Simulation summary

Compound & Space group & Case & Theory & Result \\
\hline
cubic BAs & F-43m & -1.2% biaxial strain in the (001) plane & PET-OMat-S (machine-learned potential) & E_strain 3.962 meV atom⁻¹; mean in-plane stress σ_∥ (positive = tensile) -3.759 GPa \\
c-boron phosphide & - & -0.75% uniaxial strain along [111] & r2SCAN meta-GGA & E_strain 0.938 meV atom⁻¹; stress along the uniaxial loading direction (positive for tension) -3.286 GPa \\
GaBPSb & P3m1 & -1.5% uniaxial strain along [0001] & DFT (PBE) & E_strain 3.115 meV atom⁻¹; stress along the uniaxial loading direction (positive for tension) -3.335 GPa \\
zinc-blende cadmium telluride & - & +3% biaxial strain in the (001) plane & DFT-LDA & E_strain 7.486 meV atom⁻¹; mean in-plane stress σ_∥ (positive = tensile) 1.239 GPa \\
ScAlN2 & P4/nmm & +1.6% biaxial strain in the (001) plane & PET-OMat-S (machine-learned potential) & E_strain 5.713 meV atom⁻¹; mean in-plane stress σ_∥ (positive = tensile) 5.404 GPa \\
zinc-blende ZnS & F-43m & +2.4% biaxial strain in the (001) plane, other dimensions held & r2SCAN meta-GGA & E_strain 11.46 meV atom⁻¹; mean in-plane stress σ_∥ (positive = tensile) 3.690 GPa \\
fluorite-type SrCl2 & Fm-3m & -4.5% uniaxial strain along [111] & DFT (PBEsol) & E_strain 5.433 meV atom⁻¹; stress along the uniaxial loading direction (positive for tension) -1.364 GPa \\
Hf2Ge & I4/mcm & +2.4% biaxial strain in the (001) plane, other dimensions held & DFT (PBE) & E_strain 21.75 meV atom⁻¹; mean in-plane stress σ_∥ (positive = tensile) 7.023 GPa \\
wurtzite aluminum nitride & - & -2.25% uniaxial strain along [11-20] & PET-OMAD-S (machine-learned potential) & E_strain 5.383 meV atom⁻¹; stress along the uniaxial loading direction (positive for tension) -7.329 GPa \\
antifluorite lithium selenide & Fm-3m & +2% biaxial strain in the (111) plane & PBE+D3(BJ) & E_strain 3.620 meV atom⁻¹; mean in-plane stress σ_∥ (positive = tensile) 1.677 GPa \\
CsCl-type cobalt aluminide & - & +2.25% biaxial strain in the (111) plane, other dimensions held & PET-MAD-S 1.6 (machine-learned potential) & E_strain 14.17 meV atom⁻¹; mean in-plane stress σ_∥ (positive = tensile) 8.597 GPa \\
ordered In0.5Ga0.5N & R-3m & +3% uniaxial strain along [0001], other dimensions held & SevenNet-l3i5 (machine-learned potential) & E_strain 10.99 meV atom⁻¹; stress along the uniaxial loading direction (positive for tension) 10.08 GPa \\
NiSi3P4 & I-42m & +2% biaxial strain in the (001) plane, other dimensions held & DFT (PBEsol) & E_strain 10.24 meV atom⁻¹; mean in-plane stress σ_∥ (positive = tensile) 4.608 GPa \\
tetragonal germania & - & +1.5% biaxial strain in the (100) plane & rigid-ion Morse (force field) & E_strain 6.839 meV atom⁻¹; mean in-plane stress σ_∥ (positive = tensile) 7.628 GPa \\
AlBN2 & Cm & +0.5% biaxial strain in the (001) plane & DFT-LDA & E_strain 0.677 meV atom⁻¹; mean in-plane stress σ_∥ (positive = tensile) 2.671 GPa \\
AlBNAs & R3m & +2.4% biaxial strain in the (10-10) plane, other dimensions held & LAK & E_strain 16.50 meV atom⁻¹; mean in-plane stress σ_∥ (positive = tensile) 8.668 GPa \\
zinc-blende indium phosphide & F-43m & -1.5% biaxial strain in the (111) plane & PET-OMAD-S (machine-learned potential) & E_strain 4.868 meV atom⁻¹; mean in-plane stress σ_∥ (positive = tensile) -2.078 GPa \\
ordered Ge0.25Si0.75 & P3m1 & -1% biaxial strain in the (0001) plane & Tersoff (force field) & E_strain 2.717 meV atom⁻¹; mean in-plane stress σ_∥ (positive = tensile) -2.134 GPa \\
ZnMgSSe & P3m1 & -1% biaxial strain in the (0001) plane & PET-OMat-S (machine-learned potential) & E_strain 1.462 meV atom⁻¹; mean in-plane stress σ_∥ (positive = tensile) -1.021 GPa \\
B2NAs & P-4m2 & +3% uniaxial strain along [110] & r2SCAN meta-GGA & E_strain 9.516 meV atom⁻¹; stress along the uniaxial loading direction (positive for tension) 10.87 GPa \\
cubic Ca3PCl3 & - & +1.5% biaxial strain in the (001) plane & DFT-LDA & E_strain 4.185 meV atom⁻¹; mean in-plane stress σ_∥ (positive = tensile) 1.738 GPa \\
PtHfSi & F-43m & -0.75% biaxial strain in the (111) plane & RPBE & E_strain 1.937 meV atom⁻¹; mean in-plane stress σ_∥ (positive = tensile) -2.131 GPa \\
tetragonal strontium carbide & I4/mmm & +1% uniaxial strain along [110] & r2SCAN meta-GGA & E_strain 0.515 meV atom⁻¹; stress along the uniaxial loading direction (positive for tension) 0.911 GPa \\
sodium indate (NaInO2) & R-3m & -0.75% uniaxial strain along [0001] & SevenNet-0 (machine-learned potential) & E_strain 0.292 meV atom⁻¹; stress along the uniaxial loading direction (positive for tension) -0.973 GPa \\